1. Mg₄SnSe₅ (magnesium tin selenide) (R-3m, #166): MACE-MPA-0 (machine-learned potential) shear modulus (Hill average) 34.37 GPa, Young's modulus (Hill average) 86.19 GPa, elastic constant C11 98.28 GPa, elastic constant C12 35.56 GPa, elastic constant C13 37.54 GPa, elastic constant C33 108.2 GPa
2. Mn7CuO8 (P4/mmm), on the lattice of Mg7CuO8: MACE-MPA-0 (machine-learned potential) shear modulus (Hill average) 69.31 GPa, Young's modulus (Hill average) 191.4 GPa, elastic constant C11 375.9 GPa, elastic constant C12 203.4 GPa, elastic constant C13 219.6 GPa, elastic constant C33 373.1 GPa
3. La₅Cu₄Al intermetallic (P4/mmm, #123): PBEsol shear modulus (Hill average) 21.00 GPa, Young's modulus (Hill average) 56.25 GPa, elastic constant C11 80.49 GPa, elastic constant C12 46.15 GPa, elastic constant C13 49.19 GPa, elastic constant C33 74.23 GPa
4. Sr2VInAl2S8 (P-42m): r2SCAN shear modulus (Hill average) 19.51 GPa, Young's modulus (Hill average) 49.82 GPa, elastic constant C11 59.66 GPa, elastic constant C12 20.35 GPa, elastic constant C13 18.39 GPa, elastic constant C33 112.2 GPa
5. Ta₃Pd intermetallic (Cmmm, #65), at p = 8 GPa: EAM (force field) (remark: doubtful: it relaxed to a cell whose proportions differ from the given one's by over 8%) shear modulus (Hill average) 52.64 GPa, Young's modulus (Hill average) 145.8 GPa, Poisson's ratio (Hill average) 0.385, longitudinal speed of sound in a polycrystal 4.206 km/s, transverse speed of sound in a polycrystal 1.818 km/s, elastic Debye temperature 238.2 K
6. AlTe₂ (aluminum telluride) (P-1, #2): r²SCAN+D3(BJ) shear modulus (Hill average) 11.24 GPa, Young's modulus (Hill average) 27.92 GPa, Poisson's ratio (Hill average) 0.242
7. CdGeLi₂Te₄ (I-42m, #121): PET-OMat-S (machine-learned potential) shear modulus (Hill average) 11.81 GPa, Young's modulus (Hill average) 30.80 GPa, elastic constant C11 38.20 GPa, elastic constant C12 25.12 GPa, elastic constant C13 19.35 GPa, elastic constant C33 33.36 GPa
8. GeN₈PbSi₄ (I-4, #82): PBEsol shear modulus (Hill average) 100.1 GPa, Young's modulus (Hill average) 259.6 GPa, elastic constant C11 310.1 GPa, elastic constant C12 169.2 GPa, elastic constant C13 174.0 GPa
9. cesium cyanide (Pmmn, #59): vdW-DF3-opt1 shear modulus (Hill average) 3.09 GPa, Young's modulus (Hill average) 8.67 GPa, Poisson's ratio (Hill average) 0.403, longitudinal speed of sound in a polycrystal 2.516 km/s, transverse speed of sound in a polycrystal 1.015 km/s
10. Y₂Pt₂In intermetallic (P4/mbm, #127): SevenNet-0 (machine-learned potential) shear modulus (Hill average) 24.89 GPa, Young's modulus (Hill average) 68.87 GPa, elastic constant C11 123.6 GPa, elastic constant C12 88.51 GPa, elastic constant C13 85.97 GPa, elastic constant C33 118.6 GPa
11. Zr₂Zn₃Al₃ intermetallic (Pmmm, #47): PET-MAD-S 1.6 (machine-learned potential) shear modulus (Hill average) 63.78 GPa, Young's modulus (Hill average) 158.0 GPa, Poisson's ratio (Hill average) 0.239, longitudinal speed of sound in a polycrystal 5.682 km/s, transverse speed of sound in a polycrystal 3.329 km/s, elastic Debye temperature 431.0 K
12. Cd₃Se₅TeZn₃ (P3m1, #156): PET-MAD-S 1.6 (machine-learned potential) shear modulus (Hill average) 20.03 GPa, Young's modulus (Hill average) 53.10 GPa, elastic constant C11 76.95 GPa, elastic constant C12 37.46 GPa, elastic constant C13 33.13 GPa, elastic constant C33 96.83 GPa